Computed values

freestanding Hf₀.₅Zr₀.₅O₂ membrane with (110) faces and 6 cation layers, derived from the tetragonal P42/nmc polymorph, indexed on a 3.6 × 3.6 × 5.2 Å cell, Hf and Zr in alternate planes, with 2 HF taken up on each face per 26 Å² cell
functional: r2SCAN+rVV10
remark: not checked against measurements; it may have no barrier to the lower form; only metastable
mean cation Bader charge QB in cation layer 1 from the surface, averaged over the upper and lower faces: 2.74 e
mean cation Bader charge QB in cation layer 2 from the surface, averaged over the upper and lower faces: 2.67 e
mean cation Bader charge QB in cation layer 3 from the surface, averaged over the upper and lower faces: 2.68 e

a free-standing (011) film of 12 cation layers cut from polar orthorhombic (Pca21) HfO2, polar axis c, 1×2 cell, with 1 × (O²⁻ added on the positive face and O²⁻ taken off on the negative face) per 74 Å² cell
functional: r2SCAN+rVV10
remark: not checked against measurements
avg. cation Bader charge, cation layer no. 1 from positive polar face: 2.58 e
avg. cation Bader charge, cation layer no. 2 from positive polar face: 2.65 e
avg. cation Bader charge, cation layer no. 3 from positive polar face: 2.66 e
avg. cation Bader charge, cation layer no. 4 from positive polar face: 2.66 e
avg. cation Bader charge, cation layer no. 5 from positive polar face: 2.66 e
avg. cation Bader charge, cation layer no. 6 from positive polar face: 2.66 e

freestanding ZrO₂ membrane with (100) faces and 12 cation layers, derived from the tetragonal P42/nmc polymorph, indexed on a 3.6 × 3.6 × 5.2 Å cell, bare
functional: r2SCAN+rVV10
remark: not checked against measurements
mean cation Bader charge QB in cation layer 1 from the surface, averaged over the upper and lower faces: 2.62 e
mean cation Bader charge QB in cation layer 2 from the surface, averaged over the upper and lower faces: 2.65 e
mean cation Bader charge QB in cation layer 3 from the surface, averaged over the upper and lower faces: 2.66 e
mean cation Bader charge QB in cation layer 4 from the surface, averaged over the upper and lower faces: 2.69 e
mean cation Bader charge QB in cation layer 5 from the surface, averaged over the upper and lower faces: 2.68 e
mean cation Bader charge QB in cation layer 6 from the surface, averaged over the upper and lower faces: 2.69 e